First-principles data

At the r2SCAN level, SnPb2Si13 in P-42m shows a mass per unit volume of 4.069 g cm⁻³, an average nearest-neighbor distance of 2.422 Å, an a of 5.667 Å, a unit-cell parameter c of 11.41 Å and a ⟨d⟩ from the Pb site to its 4 NNs of 2.592 Å.
According to PBEsol, Co1 Fe1 Ni2 in I4̄m2 has a mass per unit volume of 9.117 g cm⁻³, an average nearest-neighbor distance of 2.454 Å, an a of 3.512 Å, a unit-cell parameter c of 6.856 Å and a ⟨d⟩ from the Ni site to its 8 NNs of 2.454 Å.
According to r2SCAN, MnCo3 in R-3m has a mass per unit volume of 8.248 g cm⁻³, an average nearest-neighbor distance of 2.514 Å, an a of 5.029 Å, a unit-cell parameter c of 19.17 Å and a ⟨d⟩ from the Mn site to its 12 NNs of 2.546 Å.
According to r2SCAN, kesterite Cu2CdSnSe4 in I-4 has a mass per unit volume of 5.690 g cm⁻³, an average nearest-neighbor distance of 2.467 Å, an a of 5.802 Å, a unit-cell parameter c of 11.69 Å and a ⟨d⟩ from the Cd site to its 4 NNs of 2.654 Å. Measurements on Cu2CdSnSe4 (tetragonal, I-42m) find a density of 5.75 g/cm³ (experimental density).
According to r2SCAN, Al5 C4 Zr1 in P3m1 has a mass per unit volume of 3.593 g cm⁻³, an average nearest-neighbor distance of 2.081 Å, an a of 3.182 Å, a unit-cell parameter c of 14.45 Å and an average distance from the Al site to its first coordination shell of 2.137 Å.
At the r²SCAN+rVV10 level, Nb1 Se3 Te3 Zr2 in P3m1 shows a mass per unit volume of 6.145 g cm⁻³, an average nearest-neighbor distance of 2.758 Å, an a of 3.775 Å, a unit-cell parameter c of 19.60 Å and a ⟨d⟩ from the Zr site to its 6 NNs of 2.784 Å.
At the r2SCAN level, Pt1 Ru3 in Imm2 shows a mass per unit volume of 14.86 g cm⁻³, an average nearest-neighbor distance of 2.651 Å, an a of 2.726 Å, a unit-cell parameter b of 8.657 Å, a unit-cell parameter c of 4.721 Å and a ⟨d⟩ from the Pt site to its 12 NNs of 2.705 Å.
At the r2SCAN level, N4 Nb2 Ti1 V1 in P3m1 shows a mass per unit volume of 7.042 g cm⁻³, an average nearest-neighbor distance of 2.149 Å, an a of 2.891 Å, a unit-cell parameter c of 11.10 Å and an average distance from the Nb site to its first coordination shell of 2.228 Å.
At the PBEsol level, NiTaF6 in P4/mmm (P4/mmm order with 33% unlike pairs) shows a mass per unit volume of 4.610 g cm⁻³ and an average nearest-neighbor distance of 1.953 Å.
At the r2SCAN level, Si1 Ta1 Zr1 in P6̄2m shows a mass per unit volume of 9.282 g cm⁻³, an average nearest-neighbor distance of 2.689 Å, an a of 7.041 Å, a unit-cell parameter c of 3.753 Å and a ⟨d⟩ from the Ta site to its 12 NNs of 2.937 Å.
According to PBEsol, Pd4Ag3Sn2 in C2/m has a mass per unit volume of 11.10 g cm⁻³, an average nearest-neighbor distance of 2.738 Å, an a of 8.395 Å, a unit-cell parameter b of 4.193 Å, a unit-cell parameter c of 8.516 Å and a β (conventional cell) of 100.1 degrees.
At the PBEsol level, Heusler MnPd₂In (+3% (001) biaxial strain) shows a mass per unit volume of 10.10 g cm⁻³, an average nearest-neighbor distance of 2.738 Å, a shortest bond length from In to its first coordination sphere of 2.738 Å, a maximum first-shell bond length around indium of 2.738 Å and an out-of-plane strain normal to (001) of -5.495 %.
According to HSE06+D3, C₄H₅BrAtN₃ in P1̄ has a mass per unit volume of 3.097 g cm⁻³, an average nearest-neighbor distance of 1.272 Å, an a of 6.122 Å, a unit-cell parameter b of 8.038 Å, a unit-cell parameter c of 8.706 Å and an average distance from the At site to its first coordination shell of 2.470 Å.
According to PBEsol, Al2 B2 Cr1 Nb3 in P3m1 has a mass per unit volume of 5.976 g cm⁻³, an average nearest-neighbor distance of 2.305 Å, an a of 3.109 Å, a unit-cell parameter c of 13.49 Å and a ⟨d⟩ from the B site to its 6 NNs of 2.171 Å.
At the r2SCAN level, Ta3V2CN4 in P3m1 shows a mass per unit volume of 11.75 g cm⁻³, an average nearest-neighbor distance of 2.149 Å, an a of 2.892 Å, a unit-cell parameter c of 13.90 Å and a ⟨d⟩ from the V site to its 6 NNs of 2.121 Å.
At the r2SCAN level, Ga2 N1 P3 Sb2 in P3m1 shows a mass per unit volume of 4.632 g cm⁻³, an average nearest-neighbor distance of 2.326 Å, an a of 3.817 Å, a unit-cell parameter c of 13.92 Å and a ⟨d⟩ from the Sb site to its 4 NNs of 2.581 Å.